Relaxed structures from a DFT study of a Ge vacancy near the interface of Al2O3 on Ge(001)

They can include metastable forms and reference structures, such as a clean host or a free molecule. Learned potentials proposed many of the starting structures, and made any amorphous part.

A periodic cell (Al104Ge191H8O180), relaxed in HSE06:
483
Lattice="11.3521 11.3521 0 -11.3521 11.3521 0 0.9681 0.4424 29.8057" pbc="T T T"
O -2.808 8.728 0.083
O 8.542 8.731 0.074
Ge -6.327 10.548 0.455
Ge 5.017 10.552 0.453
Ge -9.282 13.305 0.522
Ge 2.065 13.309 0.528
Ge -6.959 15.585 0.473
Ge 4.388 15.575 0.491
Ge -3.881 12.774 0.675
Ge 7.472 12.771 0.684
Ge -0.74 4.876 0.758
Ge 1.089 6.554 0.812
Ge -3.875 7.443 0.836
Ge -0.742 16.217 0.76
Ge 1.085 17.898 0.813
Ge -3.875 18.793 0.815
Ge -1.464 9.706 0.863
Ge -1.464 21.05 0.857
Ge 0.329 3.039 1.943
Ge -8 11.648 1.904
Ge 3.348 11.654 1.915
Ge -5.369 14.291 1.917
Ge 5.983 14.287 1.937
Ge 3.092 5.75 1.957
Ge -5.491 8.798 2.011
Ge 5.857 8.793 1.996
Ge 0.326 14.386 1.953
Ge 3.09 17.101 1.965
Ge -2.489 5.85 2.119
Ge 0.261 8.485 2.078
Ge -2.495 17.199 2.107
Ge 0.261 19.831 2.076
Ge -2.56 11.426 2.177
Ge 8.8 11.421 2.176
Ge -9.578 10.115 3.236
Ge 1.767 10.119 3.25
Ge -6.863 7.255 3.349
Ge 4.489 7.252 3.342
Ge -1.039 1.547 3.391
Ge -3.997 4.407 3.388
Ge -1.046 12.896 3.398
Ge -4.001 15.753 3.374
Ge 1.788 4.318 3.477
Ge 7.363 10.011 3.541
Ge -6.705 12.946 3.496
Ge 4.644 12.943 3.517
Ge 1.784 15.668 3.483
Ge -1.146 7.242 3.632
Ge -3.988 10.02 3.553
Ge -1.149 18.582 3.623
Ge -2.517 2.973 4.79
Ge -5.393 5.86 4.807
Ge -8.243 8.683 4.784
Ge 3.109 8.679 4.785
Ge -10.962 11.484 4.796
Ge 0.369 11.479 4.815
Ge -2.529 14.321 4.79
Ge -5.396 17.199 4.795
Ge 0.341 5.757 4.882
Ge -5.352 11.493 4.922
Ge 6.009 11.483 4.925
Ge -8.164 14.302 4.917
Ge 3.182 14.31 4.935
Ge 0.335 17.101 4.883
Ge -2.561 8.662 4.993
Ge -2.563 20.002 4.978
Ge 1.725 18.59 6.248
Ge -1.096 4.356 6.267
Ge -3.985 7.218 6.332
Ge 1.731 7.237 6.261
Ge 4.561 10.035 6.261
Ge -6.81 10.063 6.261
Ge -1.096 10.106 6.306
Ge -9.58 12.871 6.3
Ge -3.907 12.916 6.287
Ge 1.755 12.869 6.306
Ge 7.458 12.913 6.282
Ge -1.113 15.705 6.266
Ge -6.761 15.771 6.274
Ge 4.588 15.791 6.289
Ge -3.98 18.544 6.313
Ge -1.074 21.45 6.255
Ge 0.334 2.96 7.697
Ge -2.514 5.78 7.684
Ge 3.169 5.824 7.693
Ge 0.302 8.635 7.695
Ge 5.972 8.63 7.717
Ge -5.396 8.676 7.721
Ge 3.183 11.448 7.701
Ge -8.178 11.457 7.729
Ge 8.883 11.503 7.706
Ge -5.339 14.335 7.69
Ge 0.3 14.301 7.7
Ge 6.02 14.344 7.681
Ge -2.52 17.124 7.696
Ge 3.165 17.211 7.707
Ge 0.3 19.99 7.668
Ge -2.526 11.509 7.757
Ge -1.056 1.553 9.133
Ge -3.914 4.385 9.117
Ge 1.778 4.377 9.126
Ge -1.116 7.199 9.128
Ge 4.584 7.198 9.146
Ge 1.755 10.032 9.085
Ge 7.439 10.056 9.098
Ge -6.741 12.907 9.126
Ge 4.615 12.888 9.096
Ge -3.911 15.712 9.127
Ge 1.745 15.743 9.091
Ge -1.109 18.563 9.106
Ge 1.71 21.391 9.08
Ge -6.8 7.291 9.161
Ge -4.008 10.099 9.19
Ge -1.101 12.916 9.166
Ge -5.331 5.842 10.488
Ge -2.559 8.623 10.538
Ge 3.135 8.613 10.522
Ge -10.936 11.525 10.52
Ge 0.38 11.479 10.487
Ge 6.049 11.491 10.54
Ge 3.169 14.295 10.5
Ge 8.842 14.301 10.529
Ge -5.323 17.118 10.541
Ge 0.342 17.161 10.531
Ge -2.507 19.992 10.548
Ge 0.339 5.784 10.552
Ge -8.215 14.237 10.571
Ge -2.547 14.302 10.604
Ge 3.115 20.069 10.575
Ge -5.45 11.5 10.697
Ge -1.042 10.055 11.836
Ge 4.606 15.754 11.844
Ge -1.029 4.278 11.946
Ge 4.563 10.049 11.876
Ge -6.695 15.634 11.932
Ge -1.059 15.719 11.943
Ge -1.027 21.454 11.864
Ge 1.749 7.221 11.996
Ge -4.025 7.261 12.001
Ge 1.778 12.857 11.96
Ge 7.477 12.889 12.002
Ge -3.939 18.55 11.971
Ge 1.717 18.62 11.969
Ge -7.228 10.366 12.137
Ge -9.317 12.578 12.082
Ge -3.923 12.898 12.111
Ge 3.237 5.713 13.275
Ge -2.471 5.761 13.305
Ge 5.911 8.633 13.319
Ge -5.634 8.775 13.274
Ge -2.329 11.433 13.349
Ge 5.988 14.376 13.309
Ge 3.232 17.165 13.269
Ge 0.322 2.693 13.366
Ge 0.311 8.726 13.361
Ge 3.202 11.416 13.387
Ge 9 11.483 13.383
Ge 0.355 14.271 13.376
Ge -2.391 17.207 13.355
Ge 0.427 20.212 13.379
Ge -5.283 14.396 13.579
Ge -3.947 10.036 14.521
Ge 1.795 4.234 14.577
Ge 7.406 10.076 14.586
Ge -9.239 10.305 14.603
Ge -1.119 7.266 14.693
Ge 4.689 12.84 14.727
Ge 1.862 15.702 14.658
Ge -1.053 18.764 14.688
Ge 4.572 7.112 14.768
Ge 7.503 15.68 14.766
Ge 4.464 18.623 14.804
Ge 1.76 10.059 14.897
Ge -0.871 12.78 14.936
Ge -3.63 15.698 14.852
Ge 10.21 12.944 15.069
Ge 0.458 5.826 15.829
Ge -6.03 13.475 15.838
Ge 0.419 17.244 15.839
Ge -5.082 6.067 15.976
Ge -2.777 8.529 16.015
Ge 6.468 11.795 15.975
Ge -4.957 17.365 16.038
Ge 8.605 8.595 16.057
Ge -4.387 11.782 16.097
Ge -2.754 13.706 16.138
Ge 3.133 14.14 16.105
Ge 3.01 2.799 16.181
Ge 2.856 8.26 16.163
Ge 2.676 19.772 16.167
Ge 7.83 13.846 16.433
Ge -10.664 11.701 16.534
Ge 0.75 11.693 16.554
O -3.863 7.213 16.675
O 7.499 7.281 16.715
O 1.534 7.007 16.831
O 1.467 18.383 16.875
H -0.27 5.154 17.012
H -0.352 16.503 16.95
O 1.813 13.215 17.086
O 1.732 1.89 17.162
O -5.388 14.598 17.153
O -2.251 9.453 17.367
O 9.083 9.546 17.406
H 5.961 11.464 17.365
O 6.338 14.479 17.384
O -7.845 9.108 17.509
O 3.573 9.109 17.473
H -4.229 11.332 17.526
O 3.363 3.704 17.689
O 5.767 5.902 17.729
O 3.572 14.893 17.654
O 5.78 17.196 17.709
O -2.635 13.837 17.962
O 0.448 22.23 18.023
O -4.926 9.134 18.135
O 0.323 11.003 18.065
O 8.667 13.684 18.065
O 6.453 9.184 18.233
Al 5.223 15.59 18.399
Al -6.302 15.677 18.374
Al -4.776 7.355 18.532
Al 1.765 3.186 18.616
Al 0.925 6.777 18.586
Al 6.587 7.389 18.561
Al 1.838 14.479 18.575
Al 0.982 18.091 18.612
Al -6.603 9.17 18.671
Al 4.756 9.186 18.704
Al -4.33 13.824 18.794
O 1.651 16.408 18.826
O 1.572 5.123 18.904
O -5.541 12.611 18.898
O 0.001 3.089 18.996
Al -3.014 9.367 18.968
Al 8.357 9.385 19.01
Al 7.017 13.749 19.008
O 0.051 14.389 18.96
O 1.217 8.344 19.163
O 5.774 12.592 19.217
O -0.668 6.237 19.336
O -0.621 17.55 19.325
O 1.275 19.628 19.271
O -3.255 7.596 19.403
Al 0.304 9.793 19.377
O -3.224 18.95 19.406
Al 0.37 21.094 19.388
Al -1.506 13.586 19.522
O -6.303 7.687 19.579
O 5.032 7.691 19.587
Al 9.83 13.601 19.556
O -4.889 15.3 19.567
O 6.56 15.292 19.727
O -1.327 9.178 19.834
O 4.332 16.125 19.824
O -1.278 20.512 19.838
O 4.273 4.838 19.857
O -6.903 10.44 19.874
O 4.419 10.402 19.935
Al -0.187 4.622 20.049
O -3.691 10.673 19.967
Al -5.357 11.38 20.045
Al -0.148 15.923 20.005
O 7.708 10.662 20.067
Al 6.011 11.265 20.227
O -3.291 13.312 20.221
O 2.474 14.343 20.229
O 2.434 3.045 20.259
Al -1.61 7.454 20.337
Al 2.681 16.256 20.346
Al -1.569 18.785 20.328
Al 2.626 4.953 20.398
O 8.09 13.253 20.366
O -1.16 12.069 20.533
O 10.253 12.069 20.554
O -1.595 15.101 20.65
O -1.618 3.761 20.697
O 1.315 10.708 20.687
O 1.36 22.054 20.685
O 2.907 6.601 21.128
Al -8.246 10.489 21.058
Al 3.056 10.481 21.093
Al -5.762 15.784 21.082
Al 5.581 15.76 21.133
O 2.937 17.906 21.089
O 0.99 5.001 21.346
Al 4.495 7.501 21.272
Al -3.006 11.701 21.335
O 1.039 16.305 21.282
Al 4.501 18.826 21.251
Al 8.539 11.672 21.36
Al -2.973 14.482 21.54
Al 0.195 11.802 21.628
Al 11.614 11.79 21.642
Al 8.392 14.478 21.632
O 5.64 6.129 21.667
O -0.229 7.425 21.724
O 5.614 17.452 21.694
O -0.204 18.716 21.721
O -2.597 6.939 21.82
O -5.05 11.799 21.759
O -2.592 18.33 21.81
Al 2.71 2.38 21.876
Al 2.689 13.722 21.876
Al 1.375 17.954 21.921
Al 1.344 6.659 21.951
O -7.827 8.995 21.966
O 3.486 9.001 22.008
O 6.235 11.506 21.999
O -7.885 12.019 21.967
O 3.419 11.998 22.025
O -6.788 14.641 22.031
O -5.096 8.452 22.13
O 6.22 8.514 22.109
O 4.535 14.641 22.063
O 0.966 1.88 22.333
Al -4.297 6.905 22.276
Al 7.054 6.985 22.259
O 0.931 13.235 22.312
O -4.128 15.572 22.255
O 7.234 15.572 22.339
O -2.596 13.045 22.512
O 8.801 13.025 22.585
O 8.486 10.341 22.676
O -2.948 10.353 22.685
Al -6.354 12.024 22.922
Al -1.342 7.101 23.061
Al 6.741 9.868 23.109
O -0.122 10.886 23.136
O 11.273 10.879 23.143
Al 4.878 11.939 23.066
Al -1.336 18.451 23.05
Al -4.563 9.71 23.204
O 2.58 3.248 23.489
O 2.548 14.583 23.492
O 1.645 6.769 23.612
O 1.707 18.033 23.58
Al -7.461 9.109 23.714
O -6.165 10.42 23.697
Al 3.83 9.061 23.762
Al -7.047 14.798 23.783
Al 4.267 14.802 23.81
Al -1.626 10.252 23.941
O 5.09 10.369 23.875
O -3.974 17.787 23.924
Al 0.896 2.693 24.048
O -3.981 6.415 23.961
Al 9.758 10.245 23.953
Al 0.866 14.034 24.034
Al -4.257 15.937 24.043
Al 7.078 15.92 24.106
O -0.998 5.79 24.244
O -1.412 8.461 24.175
Al -2.506 13.189 24.231
O -0.985 17.136 24.218
O -1.361 19.807 24.167
O -6.506 13.164 24.259
O 4.814 13.176 24.309
Al 8.861 13.182 24.301
O -1.066 2.896 24.423
O 4.409 7.581 24.37
O -1.076 14.239 24.382
O 4.445 19 24.395
Al 1.018 10.906 24.541
O -3.991 14.121 24.507
O -6.057 16.121 24.493
O 5.268 16.125 24.521
Al 1.059 22.262 24.543
O -8.725 10.042 24.611
O 2.564 10.02 24.632
O 7.36 14.111 24.561
Al 0.746 5.931 24.737
Al 0.758 17.27 24.715
O 7.118 9.105 24.827
O -4.244 9.059 24.894
O 1.313 1.232 25.044
O -2.339 11.575 24.954
O 9.031 11.552 24.984
O 1.29 12.578 25.037
O 0.867 4.242 25.17
O 0.84 15.582 25.167
Al -1.437 4.391 25.39
Al 4.883 6.33 25.424
Al -3.717 7.401 25.406
Al 7.625 7.452 25.356
Al -1.429 15.738 25.361
Al 4.873 17.707 25.431
O -0.154 10.056 25.567
O -3.208 16.055 25.621
O -0.114 21.405 25.567
O -3.217 4.703 25.675
Al -0.658 8.258 25.937
Al -0.647 19.603 25.922
Al -6.176 12.797 26.004
Al 5.166 12.809 26.05
O 0.653 18.331 26.126
O 0.64 6.981 26.154
O -4.776 11.699 26.151
O 6.574 11.72 26.163
Al -4.927 9.952 26.325
Al 6.403 9.966 26.258
Al -4.058 14.584 26.268
Al 7.298 14.572 26.32
O -2.316 7.617 26.429
Al -8.116 10.144 26.356
Al 3.222 10.15 26.356
O -7.636 11.933 26.436
O -2.324 18.979 26.39
O -5.035 6.85 26.485
O 6.325 6.869 26.453
O 3.701 11.936 26.451
O 2.743 3.098 26.669
O 3.751 5.871 26.707
Al -2.96 11.674 26.692
Al 8.393 11.653 26.712
Al -9.236 12.791 26.746
Al 2.099 12.795 26.736
O 2.741 14.453 26.658
O 3.737 17.231 26.705
O -5.69 14.3 26.764
O 5.664 14.305 26.817
Al 0.898 3.833 26.949
O 4.858 9.607 26.938
O -2.85 13.492 26.853
O 8.523 13.477 26.86
Al 0.885 15.189 26.944
O -0.912 4.047 27.039
O 2.741 8.509 26.957
O -6.489 9.6 26.95
O -0.928 15.397 27.022
O 2.738 19.863 26.961
O -9.661 10.973 27.212
O 1.675 10.978 27.212
Al 2.127 6.839 27.268
O 7.899 9.95 27.31
O -3.428 9.963 27.334
Al 2.122 18.191 27.261
Al -0.102 10.573 27.42
Al -0.091 21.913 27.419
O 0.57 2.158 27.471
O -1.381 11.745 27.544
O 0.564 13.519 27.468
Al 3.428 4.357 27.619
O -0.657 8.913 27.643
O 9.976 11.725 27.565
Al 3.419 15.711 27.618
O -0.663 20.254 27.629
Al -1.235 13.624 27.735
Al 10.131 13.611 27.748
O 1.752 5.092 27.86
Al 8.965 8.653 27.923
O 1.741 16.445 27.854
Al -2.375 8.657 27.958
Al -4.972 6.813 28.294
Al 6.382 6.823 28.265
Al 3.87 8.62 28.418
Al 3.859 19.961 28.43
O -3.368 7.465 28.915
H -5.797 10.48 28.915
H 5.543 10.503 28.906
O -5.127 16.547 28.87
O 6.24 16.539 28.902
O -3.361 18.812 28.894
O 2.544 7.324 28.97
O 5.24 7.798 29.042
Al -9.225 11.04 28.982
Al 2.118 11.047 28.98
O -8.771 12.714 29
O 2.572 12.721 29.008
O 2.534 18.671 28.968
O -6.124 7.787 29.056
H -0.361 5.025 29.196
H -0.355 16.358 29.197
O 0.404 10.785 29.287
O 0.415 22.119 29.282
O 3.952 3.768 29.362
O -8.065 9.923 29.442
O 3.283 9.93 29.431
O -1.786 13.939 29.391
O 9.566 13.937 29.398
O 3.942 15.127 29.366
O -4.054 12.09 29.703
O 7.293 12.096 29.708

A periodic cell (Al104Ge191H8O180, charge -1, net moment 1 μB), relaxed in HSE06:
483
Lattice="11.3521 11.3521 0 -11.3521 11.3521 0 0.9681 0.4424 29.8057" pbc="T T T"
O -2.806 8.733 0.077
O 8.541 8.744 0.083
Ge -6.321 10.546 0.451
Ge 5.031 10.549 0.451
Ge -9.28 13.309 0.526
Ge 2.076 13.307 0.522
Ge -6.956 15.582 0.482
Ge 4.399 15.584 0.472
Ge -3.871 12.769 0.686
Ge 7.478 12.777 0.675
Ge -0.735 4.869 0.758
Ge 1.092 6.55 0.811
Ge -3.867 7.441 0.815
Ge -0.731 16.226 0.756
Ge 1.097 17.906 0.811
Ge -3.868 18.801 0.83
Ge -1.46 9.698 0.861
Ge -1.46 21.062 0.863
Ge -7.994 11.648 1.903
Ge 3.359 11.65 1.901
Ge -5.362 14.289 1.929
Ge 5.989 14.293 1.919
Ge 0.338 14.391 1.944
Ge 0.333 3.039 1.951
Ge 3.097 5.753 1.961
Ge -5.482 8.792 2.001
Ge 5.867 8.801 2.008
Ge 3.101 17.103 1.957
Ge -2.487 5.849 2.107
Ge 0.27 8.481 2.077
Ge -2.482 17.205 2.11
Ge 0.269 19.838 2.073
Ge -2.544 11.421 2.18
Ge 8.801 11.431 2.178
Ge -9.57 10.116 3.241
Ge 1.786 10.118 3.238
Ge -6.851 7.25 3.345
Ge 4.498 7.256 3.347
Ge -1.037 1.548 3.399
Ge -3.992 4.402 3.374
Ge -1.029 12.899 3.392
Ge -3.986 15.759 3.38
Ge 1.792 4.319 3.482
Ge -3.976 10.009 3.547
Ge -6.701 12.939 3.505
Ge 4.654 12.945 3.496
Ge 1.798 15.67 3.477
Ge -1.14 7.232 3.623
Ge 7.373 10.019 3.551
Ge -1.136 18.59 3.626
Ge -2.521 2.975 4.793
Ge -5.384 5.847 4.799
Ge -8.232 8.677 4.783
Ge 3.123 8.688 4.788
Ge -10.959 11.483 4.801
Ge 0.398 11.484 4.799
Ge -2.507 14.326 4.789
Ge -5.382 17.21 4.798
Ge 0.341 5.753 4.887
Ge -5.337 11.481 4.921
Ge 6.012 11.495 4.921
Ge -8.161 14.303 4.923
Ge 3.199 14.303 4.919
Ge 0.352 17.108 4.881
Ge -2.548 8.65 4.986
Ge -2.546 20.013 4.985
Ge 1.735 7.247 6.25
Ge -1.103 4.353 6.271
Ge -3.968 7.195 6.319
Ge -6.786 10.038 6.261
Ge -1.064 10.104 6.269
Ge 4.569 10.058 6.269
Ge -9.583 12.869 6.306
Ge -3.891 12.916 6.274
Ge 1.778 12.874 6.302
Ge 7.455 12.914 6.289
Ge -1.085 15.709 6.268
Ge -6.754 15.781 6.268
Ge 4.602 15.77 6.278
Ge -3.966 18.562 6.321
Ge 1.743 18.587 6.259
Ge -1.06 21.453 6.279
Ge 0.313 2.949 7.703
Ge -2.511 5.773 7.702
Ge 3.17 5.842 7.681
Ge -5.376 8.629 7.717
Ge 0.313 8.645 7.687
Ge 5.994 8.666 7.725
Ge -8.161 11.447 7.707
Ge -2.481 11.503 7.709
Ge 3.189 11.461 7.723
Ge 8.88 11.51 7.719
Ge -5.328 14.343 7.672
Ge 0.341 14.311 7.707
Ge 6.022 14.336 7.699
Ge -2.5 17.132 7.686
Ge 3.181 17.177 7.697
Ge 0.327 19.994 7.691
Ge -3.899 4.358 9.139
Ge 1.753 4.398 9.093
Ge -1.101 7.215 9.122
Ge 4.573 7.253 9.12
Ge -9.583 10.032 9.097
Ge -3.936 10.069 9.111
Ge 1.741 10.054 9.098
Ge 7.462 10.076 9.149
Ge -6.732 12.9 9.094
Ge -1.081 12.921 9.132
Ge 4.614 12.898 9.136
Ge -3.907 15.731 9.105
Ge 1.78 15.739 9.136
Ge -1.085 18.553 9.117
Ge -1.076 1.548 9.166
Ge -6.764 7.204 9.152
Ge 0.343 5.808 10.549
Ge -2.535 8.632 10.541
Ge 3.128 8.649 10.532
Ge -10.942 11.49 10.505
Ge 0.352 11.487 10.505
Ge -8.189 14.294 10.496
Ge -2.524 14.312 10.549
Ge 6.03 17.114 10.543
Ge -5.321 17.183 10.477
Ge 3.163 19.976 10.535
Ge -5.329 11.499 10.562
Ge 6.061 11.519 10.59
Ge 3.181 14.286 10.588
Ge 8.839 14.304 10.598
Ge 0.353 17.159 10.566
Ge -2.459 19.983 10.575
Ge -6.74 15.746 11.827
Ge -6.866 10.131 11.926
Ge -1.098 10.116 11.884
Ge 4.533 10.115 11.911
Ge -1.074 15.7 11.945
Ge -0.898 21.369 11.923
Ge -1.038 4.346 11.975
Ge -3.958 7.2 11.981
Ge 7.399 7.222 11.963
Ge 1.732 7.264 11.997
Ge -9.517 12.836 11.98
Ge -3.902 12.907 12.02
Ge 1.721 12.872 12.017
Ge 4.678 15.66 11.992
Ge 1.765 18.591 12.009
Ge 7.485 12.889 12.108
Ge 3.218 5.765 13.274
Ge -5.481 8.66 13.277
Ge 5.888 8.668 13.307
Ge 9.089 11.429 13.331
Ge -5.416 14.366 13.334
Ge -2.476 17.144 13.332
Ge 3.254 17.111 13.309
Ge 0.349 2.855 13.389
Ge -2.437 5.807 13.356
Ge 0.305 8.787 13.354
Ge -2.389 11.501 13.42
Ge 3.164 11.467 13.444
Ge -8.426 11.223 13.531
Ge 0.206 14.205 13.45
Ge 0.606 20.178 13.536
Ge 6.078 14.349 13.579
Ge 7.487 10.034 14.526
Ge -4.006 10.091 14.578
Ge 1.794 15.65 14.618
Ge -1.045 18.668 14.642
Ge 1.864 4.293 14.674
Ge -1.125 7.357 14.711
Ge -6.776 12.766 14.657
Ge 4.513 7.205 14.77
Ge -3.865 15.669 14.771
Ge 4.457 18.646 14.793
Ge 1.668 10.165 14.934
Ge 7.694 15.671 14.892
Ge 10.621 12.588 14.965
Ge -1.238 12.979 15.142
Ge 0.449 5.893 15.811
Ge 5.314 13.44 15.832
Ge -4.938 11.85 15.935
Ge 0.368 17.156 15.884
Ge -5.058 6.061 15.995
Ge 6.309 6.053 15.999
Ge 8.647 8.518 16.016
Ge -2.817 8.598 16.04
Ge 6.986 11.772 16.083
Ge 8.698 13.63 16.126
Ge 2.473 19.873 16.104
Ge 2.793 8.355 16.153
Ge -8.174 14.13 16.156
Ge 2.999 14.133 16.163
Ge -3.459 13.824 16.396
Ge -10.175 11.417 16.632
Ge 0.537 11.769 16.573
O 7.502 7.24 16.668
O -3.901 7.273 16.699
O 1.526 7.061 16.822
O 1.354 18.336 16.908
H -0.283 5.221 16.993
H -0.411 16.371 16.957
O 1.711 13.219 17.14
O 1.877 1.928 17.177
O 5.966 14.534 17.18
H -5.411 11.446 17.317
O -7.898 9.128 17.415
O 9.125 9.448 17.383
O -2.304 9.526 17.394
O -4.966 14.507 17.391
O 3.561 9.127 17.48
H 7.062 11.319 17.519
O 3.64 3.627 17.647
O 5.812 5.864 17.729
O 3.354 15.014 17.687
O 5.732 17.233 17.71
O 8.731 13.792 17.964
O 0.309 10.97 18.079
O -2.673 13.65 18.066
O 0.449 22.261 18.122
O -4.975 9.175 18.194
O 6.453 9.15 18.174
Al -6.1 15.603 18.406
Al 5.051 15.65 18.363
Al -4.821 7.39 18.537
Al 6.593 7.365 18.542
Al 1.845 3.153 18.575
Al 0.974 6.756 18.57
Al -6.69 9.178 18.636
Al 1.758 14.512 18.615
Al 0.907 18.098 18.642
Al 4.771 9.18 18.681
O 1.669 5.093 18.809
Al 7.018 13.79 18.786
O 1.552 16.431 18.924
O 0.054 3.07 18.978
Al -3.026 9.373 18.996
Al 8.363 9.36 18.978
O 5.815 12.576 18.978
Al -4.335 13.743 18.982
O -0.001 14.397 19.011
O 1.236 8.316 19.189
O -5.591 12.595 19.199
O -0.625 6.21 19.311
O 1.257 19.621 19.309
O -3.275 7.594 19.396
Al 0.317 9.767 19.378
O -0.686 17.554 19.367
O -3.243 18.942 19.415
Al 0.347 21.086 19.438
O -6.388 7.692 19.549
Al 9.854 13.601 19.508
O 5.05 7.691 19.578
Al -1.533 13.567 19.553
O 6.47 15.277 19.565
O 4.357 4.804 19.839
O -1.316 9.151 19.831
O -4.776 15.28 19.752
O 4.268 16.16 19.845
O -6.967 10.394 19.9
O 4.444 10.425 19.895
O -1.308 20.508 19.858
Al -0.159 4.588 20.01
O -3.673 10.644 20.049
O 7.698 10.664 19.994
Al 6.018 11.331 20.104
Al -0.19 15.935 20.06
O 2.489 3.028 20.229
Al -5.369 11.248 20.185
O 8.067 13.29 20.227
Al 2.694 4.933 20.327
Al -1.595 7.429 20.309
O 2.432 14.364 20.26
O -3.281 13.229 20.356
Al 2.624 16.27 20.405
Al -1.612 18.786 20.358
O 10.22 12.08 20.539
O -1.611 3.762 20.647
O -1.125 12.043 20.57
O 1.341 10.694 20.687
O -1.628 15.083 20.698
O 1.324 22.039 20.739
O 2.926 6.585 21.073
Al -8.287 10.474 21.096
Al 3.087 10.481 21.063
Al -5.76 15.777 21.144
Al 5.585 15.772 21.067
Al 4.499 7.488 21.25
O 2.915 17.905 21.156
Al 4.478 18.839 21.244
O 1.039 4.97 21.272
Al 8.46 11.689 21.309
Al -2.851 11.664 21.35
O 0.987 16.321 21.362
Al 8.367 14.479 21.529
Al 0.242 11.78 21.647
Al 11.574 11.808 21.64
Al -2.994 14.469 21.608
O 5.644 17.477 21.63
O 5.613 6.122 21.716
O -0.21 7.376 21.706
O -0.237 18.745 21.744
O -2.595 6.967 21.798
O -2.614 18.309 21.84
Al 2.711 2.391 21.868
Al 1.368 6.614 21.91
O 6.274 11.636 21.86
Al 2.69 13.718 21.879
O -7.86 8.989 22.003
O 3.512 8.997 21.98
O -5.126 11.492 21.969
O -7.925 12.005 22.015
O 3.441 12.007 21.984
O 4.558 14.637 22.028
Al 1.341 17.985 21.956
O -5.135 8.506 22.098
O 6.24 8.496 22.118
O -6.806 14.644 22.067
Al -4.303 6.979 22.24
O 0.948 1.898 22.31
Al 7.039 6.953 22.297
O 0.947 13.223 22.337
O -4.124 15.573 22.35
O 7.214 15.563 22.253
O 8.755 13.047 22.508
O -2.587 13.021 22.578
O -2.881 10.334 22.672
O 8.455 10.358 22.662
Al -1.336 7.101 23.036
Al -6.466 11.942 23.049
Al 4.942 11.992 22.972
Al 6.767 9.825 23.123
Al -4.62 9.859 23.094
O -0.093 10.872 23.149
O 11.235 10.904 23.149
Al -1.353 18.448 23.075
O 2.56 3.24 23.495
O 2.569 14.592 23.487
O 1.695 6.696 23.571
O 1.646 18.108 23.618
Al 3.872 9.093 23.731
Al -7.519 9.058 23.756
O 5.139 10.41 23.774
Al -7.073 14.801 23.812
Al 4.294 14.803 23.774
O -3.983 6.432 23.912
Al -1.612 10.243 23.949
Al 9.731 10.254 23.946
O -6.261 10.371 23.865
Al 0.879 2.687 24.029
Al 0.881 14.041 24.046
Al 7.089 15.935 24.036
O -3.991 17.782 23.971
Al -4.27 15.928 24.111
O -0.987 5.786 24.21
O -1.369 8.453 24.161
Al 8.846 13.191 24.224
O -1.398 19.815 24.181
O -6.534 13.169 24.304
Al -2.504 13.182 24.287
O 4.829 13.173 24.27
O -1.007 17.139 24.257
O -1.075 2.888 24.38
O 4.429 7.627 24.394
O -1.076 14.242 24.424
O 4.411 18.939 24.381
Al 1.042 10.906 24.547
O 7.358 14.12 24.508
O -6.078 16.122 24.531
O 5.289 16.121 24.487
Al 1.023 22.263 24.546
O -8.785 10.019 24.629
O 2.601 10.031 24.619
O -3.998 14.109 24.569
Al 0.756 5.922 24.707
Al 0.739 17.28 24.742
O -4.237 9.101 24.821
O 7.115 9.108 24.844
O 1.297 1.232 25.037
O -2.329 11.555 24.981
O 9.008 11.58 24.954
O 1.302 12.58 25.044
O 0.843 4.235 25.161
O 0.861 15.589 25.173
Al -3.729 7.448 25.345
Al -1.43 4.388 25.354
Al 4.88 6.351 25.434
Al 7.622 7.457 25.385
Al -1.445 15.738 25.394
Al 4.884 17.68 25.423
O -3.209 4.705 25.614
O -0.128 10.049 25.574
O -0.152 21.415 25.571
O -3.22 16.05 25.681
Al -0.651 8.249 25.918
Al -0.659 19.613 25.938
Al -6.186 12.806 26.045
Al 5.164 12.813 26.013
O 0.654 6.979 26.123
O -4.781 11.716 26.163
O 6.568 11.724 26.15
O 0.636 18.333 26.16
Al -4.949 9.962 26.251
Al 6.413 9.974 26.279
Al -4.06 14.57 26.324
Al 7.291 14.588 26.266
O -2.327 7.625 26.384
Al -8.128 10.149 26.352
Al 3.233 10.147 26.352
O 3.709 11.937 26.438
O -2.329 18.989 26.418
O -5.024 6.863 26.451
O 6.319 6.881 26.477
O -7.651 11.935 26.451
O 2.74 3.103 26.656
O 3.746 5.879 26.712
Al -2.962 11.655 26.712
Al 8.386 11.683 26.69
Al -9.252 12.797 26.735
Al 2.107 12.79 26.741
O 2.741 14.447 26.667
O 3.753 17.221 26.708
O -5.696 14.301 26.819
O 5.656 14.319 26.768
Al 0.886 3.84 26.938
O -6.493 9.604 26.935
O 4.864 9.608 26.94
O -2.841 13.476 26.882
O 8.497 13.5 26.862
O -0.927 4.05 27.015
O 2.742 8.511 26.958
Al 0.895 15.184 26.95
O -0.916 15.395 27.043
O 2.739 19.861 26.956
O -9.678 10.98 27.209
O 1.686 10.973 27.212
Al 2.126 6.839 27.259
O -3.453 9.947 27.305
O 7.907 9.973 27.315
Al 2.128 18.19 27.267
Al -0.095 10.555 27.421
Al -0.105 21.931 27.42
O 0.563 2.17 27.466
O 9.967 11.75 27.544
O 0.568 13.51 27.473
Al 3.424 4.358 27.616
O -0.665 8.894 27.632
O -1.377 11.723 27.563
Al 3.432 15.706 27.615
O -0.666 20.272 27.644
Al 10.116 13.63 27.733
O 1.744 5.094 27.85
Al -1.224 13.608 27.751
Al -2.39 8.649 27.916
Al 8.964 8.673 27.943
O 1.754 16.442 27.858
Al -4.966 6.821 28.262
Al 6.383 6.827 28.284
Al 3.864 8.615 28.423
Al 3.873 19.973 28.412
O -3.358 7.46 28.894
O 7.986 7.478 28.91
H -5.789 10.486 28.907
H 5.563 10.482 28.909
O 6.235 16.547 28.872
O -5.109 16.55 28.891
O 2.537 7.323 28.965
O -6.109 7.797 29.036
Al -9.231 11.049 28.975
Al 2.126 11.042 28.979
O -8.78 12.724 29.005
O 2.578 12.716 29.005
O 2.549 18.675 28.967
O 5.231 7.794 29.055
H -0.349 5.014 29.195
H -0.35 16.372 29.195
O 0.415 10.764 29.282
O 0.406 22.141 29.285
O 3.948 3.776 29.364
O -8.065 9.932 29.423
O 3.291 9.928 29.436
O -1.77 13.932 29.406
O 9.573 13.945 29.392
O 3.956 15.12 29.359
O -4.045 12.09 29.706
O 7.303 12.094 29.702
